Relaxed structures from a DFT study of a neutral S atom on Si's site in clean Si(001)-2×1, strained by +1.5% in its plane

They can include metastable forms and reference structures, such as a clean host or a free molecule. Learned potentials proposed many of the starting structures, and made any amorphous part.

A slab (H32SSi223), relaxed in r2SCAN+rVV10 with the first 64 atoms held:
256
Lattice="15.6054 0 0 0 15.6054 0 0 0 30" pbc="T T F"
H 1.144 1.951 6
H 2.758 1.951 6
H 5.045 1.951 6
H 6.659 1.951 6
H 8.946 1.951 6
H 10.56 1.951 6
H 12.848 1.951 6
H 14.462 1.951 6
H 1.144 5.852 6
H 2.758 5.852 6
H 5.045 5.852 6
H 6.659 5.852 6
H 8.946 5.852 6
H 10.56 5.852 6
H 12.848 5.852 6
H 14.462 5.852 6
H 1.144 9.753 6
H 2.758 9.753 6
H 5.045 9.753 6
H 6.659 9.753 6
H 8.946 9.753 6
H 10.56 9.753 6
H 12.848 9.753 6
H 14.462 9.753 6
H 1.144 13.655 6
H 2.758 13.655 6
H 5.045 13.655 6
H 6.659 13.655 6
H 8.946 13.655 6
H 10.56 13.655 6
H 12.848 13.655 6
H 14.462 13.655 6
Si 0 1.951 6.955
Si 3.901 1.951 6.955
Si 7.803 1.951 6.955
Si 11.704 1.951 6.955
Si 0 5.852 6.955
Si 3.901 5.852 6.955
Si 7.803 5.852 6.955
Si 11.704 5.852 6.955
Si 0 9.753 6.955
Si 3.901 9.753 6.955
Si 7.803 9.753 6.955
Si 11.704 9.753 6.955
Si 0 13.655 6.955
Si 3.901 13.655 6.955
Si 7.803 13.655 6.955
Si 11.704 13.655 6.955
Si 0 0 8.3
Si 3.901 0 8.3
Si 7.803 0 8.3
Si 11.704 0 8.3
Si 0 3.901 8.3
Si 3.901 3.901 8.3
Si 7.803 3.901 8.3
Si 11.704 3.901 8.3
Si 0 7.803 8.3
Si 3.901 7.803 8.3
Si 7.803 7.803 8.3
Si 11.704 7.803 8.3
Si 0 11.704 8.3
Si 3.901 11.704 8.3
Si 7.803 11.704 8.3
Si 11.704 11.704 8.3
Si 1.951 0 9.638
Si 5.853 0 9.645
Si 9.754 0 9.638
Si 13.655 0 9.646
Si 1.95 3.898 9.637
Si 5.857 3.899 9.649
Si 9.747 3.901 9.644
Si 13.655 3.898 9.645
Si 1.951 7.803 9.638
Si 5.853 7.803 9.642
Si 9.752 7.803 9.635
Si 13.655 7.802 9.646
Si 1.95 11.707 9.637
Si 5.857 11.707 9.649
Si 9.747 11.704 9.644
Si 13.655 11.706 9.645
Si 1.95 1.949 10.978
Si 5.851 1.95 10.995
Si 9.757 1.95 10.982
Si 13.657 1.949 10.992
Si 1.944 5.85 10.973
Si 5.834 5.861 10.994
Si 9.767 5.864 10.984
Si 13.66 5.85 10.988
Si 5.833 9.745 10.992
Si 9.766 9.741 10.984
Si 1.944 9.755 10.973
Si 13.66 9.754 10.988
Si 1.95 13.656 10.978
Si 5.851 13.656 10.996
Si 9.757 13.655 10.981
Si 13.657 13.656 10.992
Si 0.01 1.948 12.329
Si 3.892 1.947 12.328
Si 7.813 1.946 12.323
Si 11.7 1.948 12.329
Si 0.009 5.849 12.329
Si 3.881 5.842 12.328
Si 7.805 5.76 12.287
Si 11.707 5.843 12.33
Si 0.009 9.755 12.329
Si 3.881 9.763 12.327
Si 7.803 9.847 12.285
Si 11.707 9.761 12.33
Si 0.01 13.656 12.329
Si 3.891 13.658 12.328
Si 7.813 13.659 12.323
Si 11.7 13.657 12.329
Si 3.877 7.803 13.647
Si 0.011 -0.001 13.674
Si 3.886 0 13.674
Si 7.814 0 13.678
Si 11.692 0 13.675
Si 0.018 3.898 13.671
Si 3.889 3.895 13.674
Si 7.82 3.88 13.696
Si 11.702 3.895 13.675
Si 0.014 7.802 13.667
S 7.805 7.801 13.661
Si 11.706 7.802 13.651
Si 0.018 11.706 13.671
Si 3.889 11.71 13.674
Si 7.82 11.725 13.696
Si 11.702 11.71 13.675
Si 1.948 -0.001 15.045
Si 5.848 0 14.988
Si 9.754 -0.001 15.043
Si 13.653 -0.001 14.991
Si 1.954 3.897 15.045
Si 5.852 3.886 14.991
Si 9.767 3.887 15.047
Si 13.666 3.898 14.992
Si 1.95 7.802 15.048
Si 5.783 7.803 15.025
Si 13.657 7.802 14.995
Si 1.954 11.707 15.045
Si 5.852 11.718 14.991
Si 9.767 11.716 15.046
Si 13.665 11.707 14.992
Si 9.849 7.8 15.104
Si 5.854 1.942 16.329
Si 13.659 1.948 16.324
Si 5.876 5.836 16.316
Si 13.66 5.85 16.319
Si 5.876 9.769 16.316
Si 13.66 9.755 16.319
Si 5.854 13.663 16.329
Si 13.659 13.656 16.324
Si 1.953 1.948 16.401
Si 9.757 1.942 16.406
Si 1.955 5.85 16.395
Si 9.745 5.831 16.403
Si 1.955 9.754 16.395
Si 9.744 9.771 16.401
Si 1.953 13.656 16.401
Si 9.757 13.661 16.406
Si 3.944 1.949 17.706
Si 7.765 1.947 17.707
Si 11.75 1.949 17.706
Si 15.568 1.948 17.705
Si 3.949 5.86 17.695
Si 7.767 5.853 17.717
Si 11.752 5.856 17.7
Si 15.57 5.854 17.704
Si 3.948 9.744 17.694
Si 11.75 9.747 17.699
Si 7.766 9.752 17.716
Si 15.57 9.75 17.704
Si 3.943 13.655 17.706
Si 7.765 13.658 17.707
Si 11.75 13.654 17.706
Si 15.568 13.656 17.706
Si 3.984 -0.001 19.049
Si 11.786 -0.001 19.048
Si 3.945 3.903 19.044
Si 11.738 3.901 19.047
Si 15.532 3.901 19.044
Si 3.989 7.802 19.045
Si 11.783 7.802 19.045
Si 15.577 7.802 19.049
Si 3.944 11.7 19.043
Si 11.736 11.702 19.047
Si 15.532 11.703 19.043
Si 7.774 0 19.055
Si 15.576 -0.001 19.051
Si 7.728 3.896 19.051
Si 7.774 7.803 19.059
Si 7.728 11.708 19.05
Si 1.985 -0.001 20.27
Si 9.788 0 20.272
Si 1.928 3.906 20.264
Si 9.729 3.902 20.272
Si 1.987 7.802 20.267
Si 9.789 7.803 20.276
Si 1.928 11.699 20.263
Si 9.727 11.703 20.273
Si 5.883 -0.001 20.512
Si 13.686 -0.001 20.509
Si 5.829 3.902 20.511
Si 13.632 3.903 20.506
Si 5.883 7.802 20.515
Si 13.686 7.801 20.507
Si 5.828 11.702 20.511
Si 13.631 11.699 20.504
Si 1.957 1.953 21.575
Si 9.759 1.951 21.581
Si 1.957 5.852 21.579
Si 9.757 5.851 21.583
Si 1.958 9.751 21.577
Si 9.757 9.755 21.584
Si 1.958 13.652 21.574
Si 9.757 13.655 21.582
Si 5.857 1.95 21.899
Si 13.658 1.951 21.895
Si 5.856 5.85 21.902
Si 13.658 5.851 21.897
Si 5.857 9.753 21.902
Si 13.658 9.752 21.896
Si 5.857 13.653 21.899
Si 13.657 13.651 21.894
Si 11.588 1.85 23.108
Si 3.784 1.855 23.105
Si 7.93 2.048 23.107
Si 0.126 2.053 23.101
Si 0.126 5.751 23.105
Si 7.929 5.752 23.11
Si 11.588 5.947 23.108
Si 3.783 5.952 23.109
Si 3.783 9.652 23.11
Si 11.589 9.656 23.109
Si 0.126 9.846 23.102
Si 7.929 9.853 23.112
Si 0.125 13.553 23.098
Si 7.929 13.553 23.11
Si 3.784 13.75 23.105
Si 11.587 13.752 23.107
Si 0.995 0 23.819
Si 2.907 3.903 23.826
Si 10.714 3.899 23.828
Si 1.001 7.799 23.826
Si 8.8 7.802 23.83
Si 2.912 11.702 23.829
Si 10.713 11.704 23.828
Si 8.804 15.603 23.826
Si 3.22 0 24.502
Si 11.031 -0.001 24.516
Si 0.681 3.9 24.515
Si 8.488 3.899 24.514
Si 3.226 7.802 24.519
Si 11.027 7.802 24.508
Si 0.685 11.702 24.5
Si 8.488 11.703 24.52
